tetragonal Mo3Nb3CN5 (P4mm, tetragonal) / rev-vdW-DF2 / volume: 10.5 Å³ per atom